Computed values

Calculations on MoF6 adsorbed on a full inhibitor layer of ethanol (bound by EtOH → C2H5O* + ½ H2; 6.7 per nm²), less one molecule per cell, on clean W(110) surface (surface cell area 1.48 nm², p = 10 Pa) with transition-state theory on r2SCAN+rVV10 (remark: not checked against measurements; each molecule is taken to wait as the bound ion; the adsorbed precursor is ionized, so this holds only at about one per cell; the reference layer relaxed to a lower form; with estimated vibrations) yield a log10 of the equilibrium fractional coverage of the molecular (non-dissociated) precursor state at 400 °C, ignoring its reactions of 0.0.
Calculations on the reaction C3H4F3S* → C3H4F3* + S* at a full inhibitor layer of CF3C2H4SH (bound by CF3C2H4SH → C3H4SF3* + ½ H2; 6.1 per nm²) on clean Cu(111) surface (1.48 nm² periodic slab model) with r2SCAN+rVV10 (remark: this method missed its lab check on layers' densities and losses; the products may lie far above their lowest places) yield an energy of reaction to the adsorbed products of 1.34 eV.